Computed values

HF₂⁻ attack on a Si(OSiH₃)₂Cl-OSiH₃ cluster representing SiO₂ with Si–O bond rupture in aqueous medium, 3 extra explicit H2O, [etchant] = 1 M, associative pathway | r2SCAN-D4/SMD//B3LYP-D4 (remark: this method missed its lab check) | ΔG(separated reactants → reactant complex) at 25 °C: 30.9 kJ mol⁻¹ | G(TS1) − G(separated reactants) for Si–F formation at 25 °C: 36.4 kJ mol⁻¹ | free energy of intermediate 1 (adduct) at 25 °C with respect to the separated reactants: 13.3 kJ mol⁻¹ | relative Gibbs energy of the adduct INT2 (25 °C, separated reactants as zero): 32.8 kJ mol⁻¹ | ΔG(TS3, Si–O cleavage) vs. separated reactants at 25 °C: 46.7 kJ mol⁻¹ | Gibbs free energy of the product complex relative to the separated reactants at 25 °C: -6.3 kJ mol⁻¹
amorphous In-Ga-Zn oxide (In:Ga:Zn = 2:3:1), O atom (bonded to 2 In and 1 Ga; 3.96 Å from the defect) at an O vacancy (charge +2; the missing O was bonded to 1 In and 2 Ga; nearest metals In at 2.2 Å, Ga at 2.2 Å, Ga at 2.3 Å, In at 3.4 Å and Zn at 3.4 Å) | HSE06 on r2SCAN geometries (remark: such values missed their lab check; a learned potential made the glass) | ¹⁷O quadrupolar coupling constant C_Q: 4.89 MHz
monoclinic hafnium oxide, Te dopant on an O site, O site type: 4 × Hf at mean 2.20 Å, spin polarization 1 μB at q = +5 and 0 μB at q = +4, metastable minimum used for q = +4 | DD-r2SCAN (remark: it has rearranged away from the named sites; one charge is never the lowest (negative U); an unsure charge correction; the host also self-traps holes; such barriers missed their lab check, and real ones can be far lower) | classical hole-capture energy barrier from the crossing of the configuration-coordinate curves, initial charge +4: 0.14 eV | Marcus-theory energy barrier to hole capture, initial charge +4: 0.10 eV
interstitial Ru in amorphous SiBCN containing 8% H, total cell charge +3, mean over cells of the lowest-energy site | DFT-r2SCAN (remark: the glass is a bond-switching model; the guest binds to a flaw of the glass in some cells; charge or spin leaves the guest in some cells) | electrons lost by Ru according to Bader charge analysis: 0.55 e | total magnetisation: 1 μ_B
beta-Si₃N₄ (0001) surface, 6.0 NH₂/nm² + 6.0 NH/nm², reaction N-H* + Ru(EtCp)2 → N-Ru(EtCp)* + EtCpH (first ligand exchange), 1.50 nm² surface cell | rev-vdW-DF2//r2SCAN+rVV10 (remark: r2SCAN+rVV10 missed its lab check on barriers) | ΔE‡ (from the adsorbed state): 2.87 eV | TS energy vs. separated reactants: 2.23 eV | reverse activation energy from the adsorbed products: 0.66 eV | overall energy barrier including desorption (largest rise from any state to a later one): 2.87 eV
pristine Mo(110), reaction Mo(PhEt)2 → Mo(PhEt)* + PhEt* (Mo(PhEt)2 = bis(ethylbenzene)molybdenum) at a full inhibitor layer of 3-hexyne (bound by hexyne → C6H9* + ½ H2; 3.3 per nm²), 1.54 nm² supercell | r2SCAN+rVV10 (remark: not checked against measurements; a surface atom is drawn up, over an unknown barrier; from a constrained structure, not a true saddle; its electronic state is in doubt; the inhibitors move aside, over an unknown barrier) | barrier height measured from the adsorbed state: 8.77 eV
bare Al(111) surface, surface Al atom (bonded to 6 Al, and to Mo of the adsorbate; 0.4 Å above the adsorbate-free surface's top heavy atom) beside reacted MoO2Cl2 (split into ClMo (on Al), 2 × O (on Al) and Cl (on Al)), areal coverage of 0.91 per square nanometer | r2SCAN+rVV10 (remark: other products may be lower) | d_min(Al–Al): 2.74 Å | longest Al–Al bond length: 2.93 Å | interatomic distance of the Al-Mo bond (substrate to adsorbate): 2.69 Å
Al(Me-AMD)(CH₃) adsorbed on Al/Rh-terminated RhAl(110), Me-amd: N,N'-dimethylacetamidinate | rev-vdW-DF2 | sum of net atomic Bader charges over the adsorbate: 0.48 e | adsorption-induced work function change at a coverage of one adsorbate per 1.01 nm²: -1.21 eV | highest harmonic wavenumber of the adsorbate: 3038 cm-1
gas-phase silyl group transfer between IrH(CO)₄ and SiH₄ producing Ir(SiH₃)(CO)₄ and H₂ | r2SCAN-D4//ωB97X-D3(BJ) (remark: not checked against measurements) | molar reaction enthalpy Δ_rH at T = 298 K: -26.3 kJ mol⁻¹
the aqueous oxidation of the Si-H bond of Si(NH2)3-H (a cluster model of hydrogen-rich nitride or polysilazane) by H2O2, 3 further explicit waters, etchant at 1 mol/L, multistep oxidation | r2SCAN-D4/SMD//B3LYP-D4 (remark: this method missed its lab check; in ωB97M-V/SMD it lies below a neighboring minimum, so is no barrier from that side) | ΔG_TS4 relative to the sum of the isolated reactants (transfer of 2 H, T = 25 °C): 17.1 kJ mol⁻¹
reaction Ru(Cp)* + H* → Ru* + CpH* on Ru(10-11) | rev-vdW-DF2 (remark: this method missed its lab check; the path may rise further; only an estimate, as no saddle converged) | activation energy relative to the separately adsorbed reactants: 2.26 eV
a-SiO₂ after densification, one Ar atom, closest guest–host pair Ar···O at 2.52 Å, in one cell's bottleneck, bounded by a ring of 8 Si plus 8 O and centred 1.71 Å from the nearest atom of the glass without the guest | r2SCAN+rVV10 (remark: the glass is a bond-switching model) | hop length: 6.4 Å | Δr_max of the glass atoms (initial to final state of the jump): 0.5 Å | E_m of that single hop from its higher-energy site (coarser settings): 0.88 eV | saddle-point energy of that single hop relative to its lower-energy endpoint (lower-precision settings): 2.17 eV
free-standing (01-11) film of 6 cation layers cut from hexagonal (P-3m1) La2O3, indexed on a 3.9 × 3.9 × 6.1 Å cell, 2×1 cell, with 3 × (O replaced by NH) on each face per 55 Å² cell | r2SCAN+rVV10 (remark: not checked against measurements; sensitive to the arrangement of H; the k-mesh can miss a band edge) | bulk-referenced electron affinity (average of the two surfaces): 0.94 eV
molybdenite (molybdenum disulfide) (P6₃/mmc), B dopant on a S site, chemical potentials referenced to the elemental phases | DFT-HSE06 (remark: not checked against measurements) | midgap formation energy: 3.30 eV | stable charge state q at midgap E_F: -1 e | energy of formation for net charge 0 with the electron chemical potential at the VBM: 3.92 eV | energy of formation for net charge -1 with the electron chemical potential at the VBM: 4.02 eV
tetragonal P42/nmc ZrO₂, lattice-matched to the polar phase's (101) plane under -2% biaxial strain, in its own preferred orientation by energy | r2SCAN+rVV10 | CN_eff(Zr): 6.7 | mean interatomic distance from Zr to its bonded neighbors: 2.143 Å | CN_eff(O): 3.3 | mean interatomic distance from O to its bonded neighbors: 2.143 Å
Langmuir–Hinshelwood step RuF* + H* → Ru* + HF* on Al-terminated RuAl(100) | harmonic transition-state theory on optB88-vdW//rev-vdW-DF2 (remark: the same calculation in rev-vdW-DF2 missed its lab check on barriers; an earlier saddle may be higher) | log10 of the forward rate constant in site⁻¹ s⁻¹ at 200 °C and unit coverages: -2.3 | log10 of the forward rate constant in site⁻¹ s⁻¹ at 300 °C and unit coverages: 0.4 | log10 of the forward rate constant in site⁻¹ s⁻¹ at 400 °C and unit coverages: 2.2 | log10 of the backward rate constant in site⁻¹ s⁻¹ at 300 °C and unit coverages: 11.0
gas-phase reaction AlEtCl2 → AlEtCl + Cl | ωB97M-V//PBE0-D3(BJ) (remark: not checked against measurements) | bond dissociation enthalpy, ΔH_298: 503.1 kJ mol⁻¹ | ΔG_rxn at 298 K and 1 bar: 460 kJ mol⁻¹ | ΔG_rxn at 500 K and 1 bar: 431 kJ mol⁻¹ | ΔG_rxn at 700 K and 1 bar: 401 kJ mol⁻¹
the reaction Ta(N(CH3)2)3(NH)* + H* → Ta(N(CH3)2)2(NH)* + HN(CH3)2* on N-terminated ε-TaN(10-11) | harmonic transition-state theory on r2SCAN+rVV10//rev-vdW-DF2 (remark: the same calculation in rev-vdW-DF2 missed its lab check on barriers; the saddle is only one stage's, and another may be higher; a much lower path may exist; DFT didn't follow the whole path) | log10 of the forward rate constant in site⁻¹ s⁻¹ at 200 °C and unit coverages: -9.1 | log10 of the forward rate constant in site⁻¹ s⁻¹ at 300 °C and unit coverages: -5.2 | log10 of the forward rate constant in site⁻¹ s⁻¹ at 400 °C and unit coverages: -2.5 | log10 of the backward rate constant in site⁻¹ s⁻¹ at 300 °C and unit coverages: -6.0
gas-phase ion-pair formation e⁻ + MoCl2(NMe2) → MoCl(NMe2)⁺ + Cl⁻ + e⁻ | B2GP-PLYP-D3(BJ)//ωB97X-D3(BJ) (remark: not checked against measurements) | 0 K thermochemical threshold energy: 7.73 eV
the gas-phase dissociative ionization e⁻ + CF3COMe → CF3CO + CH3⁺ + 2 e⁻, parent molecule: 1,1,1-trifluoroacetone | r2SCAN-D4//ωB97X-D3(BJ) | 0 K thermochemical threshold energy: 13.69 eV
wurtzite-phase Al₀.₇₅Sc₀.₂₅N in which 4.17% vacancies on the cation sublattice are compensated by 4.17% vacancies on the nitrogen sublattice, zero external stress, random alloy modelled by one Al₃₄Sc₁₂N₄₆ SQS | DFT (LDA) | a lattice parameter: 3.232 Å | lattice constant c: 4.862 Å
clean C54-TiSi₂(001), S atom (bonded to 2 C, and to Ti of the surface) of intact adsorbed thiophene, areal coverage of 0.64 per square nanometer | PBEsol ΔSCF on r2SCAN+rVV10 geometries (remark: its lab check passed, but had no case like this; the thin slab distorts; the surface is metastable, as it has a lower form) | Fermi-referenced S 2p3/2 XPS binding energy calibrated to a single measured peak: 163.38 eV
zinc-blende SiGe, S dopant on a Si site, an ordered alloy, charge +2, Td symmetry, atom: the defect's S, with 4 Ge as neighbours | DFT-r2SCAN | highest local vibrational mode (LVM) frequency with only this atom allowed to move: 228 cm-1 | Einstein wavenumber along the intermediate principal axis (all other atoms fixed): 227 cm-1 | lowest principal Einstein frequency of the atom with the rest of the lattice held fixed: 226 cm-1 | Einstein frequency along the stiffest axis (all other atoms fixed, 64-site supercell, single k-point): 231 cm-1
Zn on Mo's site in free-standing monolayer 2H-MoSe2 | r2SCAN+rVV10 (remark: such values missed their lab check) | double acceptor level (−1/−2) above E_v: 1.86 eV | double acceptor level (−1/−2) below E_c: -0.29 eV | (-1/-2) charge transition level relative to the vacuum level: -3.72 eV